Calculations on a Zn atom (bonded to 4 O; 2.62 Å from the defect) at interstitial H (charge +1; as a hydroxyl; nearest metals Zn at 2.2 Å, Zn at 2.6 Å, Ga at 2.7 Å, Ga at 2.8 Å and In at 2.9 Å) in amorphous oxide with a metal composition of In:Ga:Zn = 1:2:1 with HSE06 on r2SCAN geometries (remark: such values missed their lab check; a learned potential made the glass) yield a C_Q(⁶⁷Zn) of -25.2 MHz.
With r2SCAN ΔSCF on r2SCAN+rVV10 geometries, we obtain for an O atom (in C11H10Co2O5; bonded to C; one of 5 alike) of the adsorbed product of the step CCTBA → CO* + C11H10Co2O5* (CCTBA dissociates at its Co-C bond) on pristine (0001) facet of α-phase Al2O3 (adsorption density 0.73 nm⁻²) (remark: its lab check passed, but had no case like this; the product may have lower forms; less sure, as electrons probably drifted into a level that the hole pulls down) an O 1s BE (vs. E_vac of the adsorbate-free surface, one-point calibration to experiment) of 538.28 eV, an O 1s chemical shift referenced to the substrate's own O 1s line of 2.95 eV and a screening component of the substrate-referenced oxygen 1s binding-energy shift of -0.24 eV.